Hf2N (dihafnium nitride) in P-3m1, No. 164 by r2SCAN -> ρ 13.25 g cm⁻³, E_coh per atom 7.20 eV/atom, electronic density of states at the Fermi level N(EF) 0.71 per eV per atom
K3Ag3Bi2(0001) in R-3m, No. 166 by HSE06, with the vacuum from r2SCAN+rVV10 -> HSE06 ionisation potential (IP) 3.27 eV, electron affinity χ calculated with HSE06 1.79 eV
SrPdGa in Pnma, No. 62 by r2SCAN -> magnetic moment 0.00 μB per atom
20-micron film of diamond-structure carbon containing 2 × 10¹⁵ dopants per cm³ by VASP (PBE) -> VBR 3530 V, electron vd at breakdown 1.68 10⁷ cm/s